DFT results

With PBEsol on rescaled r²SCAN geometries, we obtain for an unsupported Ø 0.98 nm nanowire with [001] axial orientation, made of Ta₂Si (No. 140) (24-atom Ta₁₆Si₈ repeat unit) (remark: partly reconstructed from the ideal cut; functionals differ widely on its moments; another spin state competes) a N(EF) of 1.05 states/(eV atom).
Calculations on one extra Hf atom in HfAl (No. 63) (kick-out configuration on an Al site) with LAK + defect scattering theory (remark: not checked against measurements; less reliable, as a host atom has left its site; may depend on the cell's size) yield a direction-averaged residual resistivity per atomic percent in the dilute limit of 47.9 μΩ cm per at.%.
With harmonic transition-state theory on r²SCAN+rVV10//rev-vdW-DF2, we obtain for the reaction Cu(P(CH3)3)(acac)* → Cu(P(CH3)3)* + acac* on Al-terminated θ-CuAl2(001) precovered with 5.5 CH3 per nm² (1.83 nm² cell, acac: acetylacetonate) (remark: the same calculation in rev-vdW-DF2 missed its lab check on clean surfaces' barriers; the surface itself rearranges; the layer rearranges into a higher form than its reference, and a lower one may exist; it may split as it lands; only an estimate, as no saddle converged; may be too fast, as any rise to the separated fragments isn't counted) a log₁₀ of the forward rate constant kf (s⁻¹) at 200 °C of 10.2, a log₁₀ of the forward rate constant kf (s⁻¹) at 300 °C of 10.6 and a log₁₀ of the forward rate constant kf (s⁻¹) at 400 °C of 10.9.
Calculations on the recoil ejection of HfF5 from the surface of rearranged form of amorphous HfO2 with F, then modified (added HF: 6.7 per nm²) (kick along the outward normal to the group HfF5 as a whole with ligands that it shared with its neighbours, which has 2 Hf-F and 3 F-Hf bonds to the surface and whose Hf lies 1.62 Å below the highest atom, 1.19 nm² cell at 0 K) with r2SCAN (remark: not checked against measurements; a learned potential made the glass) yield an unrelaxed removal energy of neutral HfF₅ (all atoms fixed) of 12.71 eV.
Calculations on the fragmentation of adsorbed TiF₄ into adsorbed TiF₃ and one fluorine adatom on the Si-terminated (111) face of C54 TiSi₂ precovered with iodine at an areal density of 5.9 atoms/nm² (1.36 nm² of surface per periodic cell) with RPBE//rev-vdW-DF2 (remark: the layer has a lower arrangement that the search missed; the surface itself rearranges; a lower path, on which other bonds change too, may exist; DFT didn't follow the whole path) yield an apparent activation barrier, referenced to the gas-phase reactant of 3.34 eV and a change in transition-state energy from the clean surface, with both energies relative to the gas of 2.66 eV.
With HSE06 ΔSCF on r²SCAN geometries, we obtain for an O atom (of a hydroxyl; neighbours Ga at 1.88 Å (which has 4 O), Ga at 1.93 Å (5 O); H at 0.973 Å; 0.97 Å from the defect) at interstitial H (charge +1; as a hydroxyl; nearest metals Ga at 2.5 Å, Ga at 2.6 Å, Ga at 2.7 Å, Zn at 2.9 Å and Ga at 2.9 Å) in amorphous Ga-Zn oxide (Ga:Zn = 2:1) (remark: a learned potential made the glass; includes a lasting rearrangement of the glass; without the cell's charged background, about 0.2 eV higher per unit of positive charge) an O 1s core-level binding energy shift relative to the O average in the defect-free film of 1.63 eV.
Calculations on the band of the O-H stretch of hydrogen-bonded OH bonded to Si (one mode per cell) at the reacting site after the step Hf-O-H* + Hf(NMe2)4 → Hf-O-Hf(NMe2)3* + HNMe2 (earlier: HfCl4 binds at O-H and loses Cl as HCl, then H2O replaces the grafted group's Cl with OH, releasing HCl (three times)) on (101)-oriented alpha-cristobalite SiO₂ with 4.9 Q3 Si-OH surface sites per nm² (cell covering 1.6 square nanometres) with r²SCAN+rVV10 (remark: the product may have lower forms) yield a mean internuclear distance r of the bonds taking part in the stretch of 1.049 Å, a Cartesian harmonic force constant k coupling the two atoms along their bond of 19.0 eV/Å² and a H···N H-bond distance of 1.60 Å.
With collision-limit rate theory on PW6B95-D3(BJ)//ωB97X-D3(BJ), we obtain for the protonolysis channel of the gas-phase GaF₃ + (CH₃)₃CNH₂ reaction leading to Ga((CH₃)₃CNH)F₂ + HF (remark: the same calculation in ωB97M-V missed its lab check on rates; no saddle was found, and the real rate may be far lower; the pair may be trapped as a complex) an upper bound on log10(k∞/cm³ molecule⁻¹ s⁻¹) at 100 °C of -12.5, an upper bound on log10(k∞/cm³ molecule⁻¹ s⁻¹) at 200 °C of -12.0, an upper bound on log10(k∞/cm³ molecule⁻¹ s⁻¹) at 300 °C of -11.6 and an upper bound on log10(k∞/cm³ molecule⁻¹ s⁻¹) at 400 °C of -11.3.
With r²SCAN+rVV10, we obtain for a surface Co atom (bonded to 9 Co, and to Cl and Ti of the adsorbate; 0.2 Å above the adsorbate-free surface's top heavy atom) beside the adsorbed product of the step TiCl4 → TiCl3* + Cl* on bare Co(0001) (coverage 1.19 per nm²) (remark: the product may have lower forms) a shortest Co-Co bond distance of 2.45 Å, an upper end of the Co–Co bond-length range of 2.53 Å, a surface–adsorbate Co–Cl bond length of 2.49 Å and a surface–adsorbate Co–Ti bond length of 3.05 Å.
With r2SCAN, we obtain for a defect pair of Mg on the Ga site and Sc on the Ga site in wurtzite GaN (No. 186) (defect charge of -1) a Bader charge on a single N atom at 1.2 Å from the defect centre of -1.77 e, a Bader charge on a single N atom at 2.2 Å from the defect centre of -1.68 e, an average Bader charge of 2 N atoms 2.6 Å from the defect center of -1.72 e, a Bader charge on a single Ga atom at 2.8 Å from the defect centre of 1.60 e, an average Bader charge of 2 N atoms 3.2 Å from the defect center of -1.67 e and a Bader charge on a single N atom at 3.5 Å from the defect centre of -1.72 e.
With PBEsol ΔSCF on r²SCAN+rVV10 geometries, we obtain for a C atom (bonded to H and 2 C) of intact adsorbed acetylacetone (enol) on clean amorphous Al₂O₃ (adsorption density 0.90 nm⁻²) (remark: one small patch, and a learned potential made the glass; at best metastable, as a reacted form is lower) a C 1s binding energy (referenced to the vacuum level of the adsorbate-free surface, calibrated to one measured line) of 289.81 eV.
Calculations on an Ar interstitial defect in cubic Dy₂O₃ (each chemical potential set to the energy per atom of the pure element) with r²SCAN with HSE06 band edges (remark: a lower state may be missing; the guest's 4f shell is frozen; not checked against measurements) yield a ΔHf (EF = E_VBM + Eg/2) of 4.10 eV and a q minimizing the formation energy E_f(q) at EF = Eg/2 above the VBM of 0.00 e.
Calculations on MoBr4 adsorbed on Si-terminated Mo3Si(110) precovered with 7.4 CH3 per nm² (1.35 nm² cell) with RPBE//rev-vdW-DF2 (remark: the same calculation in rev-vdW-DF2 missed its lab check on clean surfaces; it may split as it lands; the layer has a lower arrangement that the search missed; it binds differently on the clean surface) yield a coverage-induced change in adsorption energy from the clean surface (positive if weaker) of 1.94 eV.
With PBE0-D3(BJ)//ωB97X-D3(BJ), we obtain for the gas-phase ligand exchange MoF5 + Al(N(CH3)2)3 → Mo(N(CH3)2)F4 + Al(N(CH3)2)2F (remark: not checked against measurements; a lower saddle may exist) a doublet-path TS enthalpy at 298 K, elementary step 2 of 2, from separated reactants of -177.7 kJ/mol.
Calculations on the reaction S-H* + ZnEt2 → S-ZnEt* + C2H6 (first ligand exchange) on Ge(100)-(2×1):SH,H with one SH and one H per dimer and the SH groups aligned along one side of the row (cell cross-section 1.28 nm² parallel to the surface) with transition-state theory on r²SCAN+rVV10 (remark: this method missed its lab check on barriers) yield a log10 of the surface reaction rate constant in s⁻¹, starting from the adsorbed state, at 100 °C of 6.3, a log10 of the surface reaction rate constant in s⁻¹, starting from the adsorbed state, at 200 °C of 7.6, a log10 of the surface reaction rate constant in s⁻¹, starting from the adsorbed state, at 300 °C of 8.4 and a log10 of the surface reaction rate constant in s⁻¹, starting from the adsorbed state, at 400 °C of 9.0.
Calculations on Cl loss from adsorbed NiCl₂ to give NiCl* and Cl* on the Al/Ni termination of NiAl(110) after preadsorption of 3.2 CH₃CH(CH₂)CH₃/nm² (0.94 nm² of surface per periodic cell) with harmonic transition-state theory on r²SCAN+rVV10//rev-vdW-DF2 (remark: the same calculation in rev-vdW-DF2 missed its lab check on clean surfaces' barriers; any barrier to entering the layer is left out) yield a log₁₀ of the reaction probability per gas-surface collision at 300 °C, without blocking by the layer of 0.0.